Computed values

- WSI in F$\bar{4}$3m: r²SCAN shifted to the HSE06 gap RI (long-wavelength limit) 2.96, ε$_∞$ 8.74, refractive index at 589 nm 3.35, E$_{onset}$ (direct absorption, α = 1/μm) 2.25 eV, computed E$_{onset}$ − E$_g$ 0.34 eV, E$_{onset}$ (direct absorption, α = 10/μm) 2.54 eV
- HfRuGe2 in Pbam: DFT-r2SCAN electron occupation of the 4p subshell per germanium atom 2.7, germanium 4p band centre (filled states only, Fermi level at zero) -4.07 eV
- La$_3$Pt$_8$Sn in R3m: DFT-r2SCAN smallest platinum–platinum separation d$_{min}$ 2.72 Å, closest Pt–Sn contact distance 2.81 Å, closest La–Pt contact distance 3.05 Å
- ullmannite-type IrSbS: DFT-r2SCAN electron occupation of the 5d subshell per iridium atom 8.0, occupied Ir 5d band centre relative to the VBM -2.36 eV, electron occupation of the 5s subshell per antimony atom 1.6, occupied Sb 5s band centre relative to the VBM -9.07 eV, electron occupation of the 5p subshell per antimony atom 3.0, occupied Sb 5p band centre relative to the VBM -3.35 eV